BaAuF6 in P-1 was studied in r2SCAN, where its electric field gradient V_zz at Au equals -24.7 ×10²¹ V/m² and its EFG asymmetry parameter η at the Au site equals 0.12. Within r2SCAN+rVV10 with HSE06 band edges, orthorhombic CuTe(001)/SiO₂(110) (I4̄2d) (remark: this method failed a lab check: a barrier's change between two metals on one substrate) is found to have a Schottky barrier height for electrons of 2.58 eV and a Schottky barrier height for holes of 5.25 eV. Pd₆PtAg in P4/mmm, #123 was studied in r2SCAN, where its electric field gradient V_zz at Pt equals 1.91 ×10²¹ V/m² and its EFG asymmetry parameter η at the Pt site equals 0.00. Within r2SCAN, ErAcO₃ in Pnma, #62 (remark: 4f levels left out) is found to have a formation energy with SOC of -3.807 eV/atom. Within r2SCAN, Ti₃VFe₂ in P4/mmm, #123 is found to have a Ti 3d-band center vs. E_F (occupied states) of -1.87 eV, a V 3d-band center vs. E_F (occupied states) of -1.59 eV and a Fe 3d-band center vs. E_F (occupied states) of -1.85 eV. The 197Au Mössbauer spectrum of MgAuGa2 in Cmcm was studied in r2SCAN, where its Au quadrupole splitting equals -0.48 mm/s, its electric field gradient V_zz at Au equals -4.51 ×10²¹ V/m² and its EFG asymmetry parameter η at the Au site equals 0.13. La₂(CN₂)NCl in Cmmm, #65 (at 600 K) was studied in r2SCAN, where its κ-weighted median phonon lifetime for transport along the most conductive direction equals 2.6 ps. Interstitial Si in Ca4SiN4 in P21/c (in the growth that favours it most) was studied in r2SCAN with HSE06 band edges (remark: further charges may be stable), where its formation energy at the VBM for charge state +4 equals -1.04 eV, its formation energy at the VBM for charge state +3 equals -0.65 eV and its formation energy at the VBM for charge state +2 equals 0.72 eV. Sc5Co2Ag in I4/mcm was studied in r2SCAN, where its Curie transition temperature equals 67 K, its magnetic transition temperature (MFA) equals 88 K, its Weiss constant θ equals 88 K and its magnon energy bandwidth equals 126 meV. Within r2SCAN, Mn₃RhPt₄ in Cmmm, #65 is found to have an electric field gradient V_zz at Rh of -0.60 ×10²¹ V/m². a-Si–Sb–S (12 at.% Si, 24 at.% Sb and 64 at.% S) was studied in HSE06 (remark: a learned potential made the glass; the network and its density may be an artifact of the potential), where its calculated E_gap (excl. tail states) equals 2.938 eV. BaNi₂Rh in R3̄m, #166 was studied in r2SCAN, where its luminous transmittance of a 10 nm thick film equals 26 %. Within r2SCAN, CaIrF₆ in C2/m, #12 is found to have a bandgap calculated with spin–orbit coupling (SOC) of 0.79 eV. Se substituting for As complexed with antisite Ga on the As sublattice (SeAs–GaAs) in GaAs (gallium(III) arsenide) was studied in r2SCAN (remark: at or just beyond a band edge in HSE06), where its (2+/+) charge transition level above the VBM equals -0.21 eV. Ca₃V₂O₃S₄ in P6₃, #173 was studied in r2SCAN + spin-orbit coupling, where its anisotropy constant K equals 0.11 MJ/m³ and its magnetic anisotropy energy (MAE) equals 0.14 meV per magnetic atom. Within r2SCAN, Y₂Au₃Ga₆ in P6̄2m, #189 is found to have an electric field gradient V_zz at Au of 7.03 ×10²¹ V/m², an EFG asymmetry parameter η at the Au site of 0.65, an abs(C_Q) for Au of 93.0 MHz and a maximum gold nuclear quadrupole resonance (NQR) frequency of 49.7 MHz. Na₂SrP₄O₁₂ in P4/nbm, #125 (at 300 K) was studied in r2SCAN, where its lattice thermal conductivity along [001] equals 2.0 W m⁻¹ K⁻¹. Fe₂Ni₃Pt₂ in C2/m, #12 was studied in r2SCAN + spin-orbit coupling, where its Fe orbital moment for magnetization along [1 0 −0.02] equals 0.065 μB, its Pt orbital moment for magnetization along [1 0 −0.02] equals 0.086 μB, its Fe orbital moment for magnetization along the b axis equals 0.070 μB and its Pt orbital moment for magnetization along the b axis equals 0.100 μB. A Sc self-interstitial (Scᵢ) in CaSc₂O₄ (calcium scandate) in Cmcm, #63 (in the growth that favours it most) was studied in r2SCAN with HSE06 band edges (remark: further charges may be stable), where its formation energy with the Fermi level at midgap equals -1.36 eV. Within HSE06, AcPtSnO₆ in P3̄1c, #163 is found to have a magnitude of the largest Pt magnetic moment within atomic spheres of 0.42 μB and a magnitude of the largest O magnetic moment within atomic spheres of 0.17 μB. Within HSE06, positive charge carriers (holes) in PrTeCl in P4/nmm, #129 is found to have a 300 K Seebeck coefficient when doped to 1e+21 carriers per cubic centimeter of 28 μV K⁻¹. Electrons in AsTe in P-3m1 was studied in r2SCAN + spin-orbit coupling (remark: The undoped crystal's own electrons and holes change the coefficient by 10 μV/K or more up to 10²⁰ per cm³ at 300 K, up to 10²⁰ at 600 K and up to 10²⁰ at 900 K, and the second set's often at heavier doping and lower temperature too. Those values hang on the overlap, and on giving electrons and holes the same relaxation time. r2SCAN can close a real gap), where its peak relaxation-time-normalized power factor at 600 K with S at least 100 μV K⁻¹ in absolute value equals 32 ×10¹⁰ W/(m K² s). Within r2SCAN, Ni₂Rh₄IrPt in P4/mmm, #123 is found to have an EFG asymmetry parameter η at the Rh site of 0.10, an electric field gradient V_zz at Ir of -4.63 ×10²¹ V/m², an EFG asymmetry parameter η at the Ir site of 0.00, an abs(C_Q) for Ir of 91.4 MHz and a maximum iridium nuclear quadrupole resonance (NQR) frequency of 45.7 MHz. BaFeIrO6 in P312 was studied in r2SCAN, where its mean spins by Hirshfeld partitioning (Fe) equals 3.33 μB. Electrons in Ta2NiSe7 in C2/m was studied in r2SCAN + spin-orbit coupling (remark: The undoped crystal's own electrons and holes change the coefficient by 10 μV/K or more up to 10²⁰ per cm³ at 300 K, up to 10²⁰ at 600 K and up to 10²¹ at 900 K, and the second set's often at heavier doping and lower temperature too. Those values, of which some even have their sign reversed, hang on the overlap, and on giving electrons and holes the same relaxation time. r2SCAN can close a real gap. HSE06 gives these bands no gap), where its maximum PF/τ at 900 K equals 3.1 ×10¹⁰ W/(m K² s). Cs₃CuMn₂Cl₉ in C2/m, #12 was studied in r2SCAN+U+rVV10 shifted to the HSE06 gap, where its direct contribution to the absorption coefficient at 589 nm equals 19 per μm. Within r2SCAN+U, MgCoP4O12 in C2/c (at 600 K) is found to have a phonon thermal conductivity in the b direction inside one 100 nm grain of 1.7 W m⁻¹ K⁻¹. Ni₃RhAl₄ in P4/mmm, #123 was studied in r2SCAN, where its spectral extent of optical hyperbolicity equals 0.00 eV. Within r2SCAN, CsVP₂S₇ in C2, #5 is found to have a √⟨u_a²⟩ of P at 298 K of 0.103 Å, a square root of the b-axis mean-square displacement of P at 298 K of 0.114 Å, a u_rms of P along c at 298 K of 0.146 Å, a √⟨u_a²⟩ of S at 298 K of 0.135 Å, a square root of the b-axis mean-square displacement of S at 298 K of 0.140 Å and a u_rms of S along c at 298 K of 0.162 Å. The Mössbauer signal from 197Au nuclei in Ca₄Au₂N in I4/mmm, #139 was studied in r2SCAN, where its Au quadrupole splitting equals 0.81 mm/s, its electric field gradient V_zz at Au equals 7.68 ×10²¹ V/m² and its EFG asymmetry parameter η at the Au site equals 0.00. Within r2SCAN, Rb₂OsF₈ in Imm2, #44 is found to have an electric field gradient V_zz at Os of -73.7 ×10²¹ V/m² and an EFG asymmetry parameter η at the Os site of 0.02. Cu(HSeO3)2 in P21/c (at 300 K) was studied in r2SCAN+rVV10, where its phonon thermal conductivity in the b direction inside one 100 nm grain equals 2.5 W m⁻¹ K⁻¹.